r2SCAN gives Ca3Ga2N4 (C2/m) an electron band mass of 0.32 m0.

r2SCAN gives RbPuWO6 (Imma) an electron band mass of 14.00 m0.

r2SCAN gives MgP8N14 (Cmcm) an electron band mass of 0.67 m0.

r2SCAN gives CuSrLi3N2 (I41md) an electron band mass of 0.36 m0.